Computed values

Within DFT-PBEsol, rhombohedral In₂BiSe [R3̄m] is found to have a lowest zone-centre optic mode frequency (negative when imaginary) of 77.30 cm^-1.